At the G0W0 from HSE06 level, CuMn(CO3)2 [P-1] (start: HSE06) shows a G0W0 quasiparticle band gap with an HSE06 starting point of 4.33 eV, a minimum spin-conserving direct band gap (HSE06+G0W0) of 4.37 eV, a spin splitting of the conduction band edge (HSE06+G0W0) of 2.56 eV and a splitting between majority- and minority-spin valence band edges in HSE06-based G0W0 of 1.07 eV.

According to G0W0 from HSE06, NaFeCr₄S₈ [#8] (start: HSE06) has a G0W0 quasiparticle band gap with an HSE06 starting point of 1.35 eV, a minimum spin-conserving direct band gap (HSE06+G0W0) of 1.37 eV, a spin splitting of the conduction band edge (HSE06+G0W0) of 1.41 eV and a splitting between majority- and minority-spin valence band edges in HSE06-based G0W0 of 0.15 eV.

At the G0W0 from HSE06 level, VSb₂O₆ [#162] (start: HSE06) shows a G0W0 quasiparticle band gap with an HSE06 starting point of 2.05 eV, a minimum spin-conserving direct band gap (HSE06+G0W0) of 2.06 eV, a spin splitting of the conduction band edge (HSE06+G0W0) of 0.00 eV and a splitting between majority- and minority-spin valence band edges in HSE06-based G0W0 of 0.00 eV.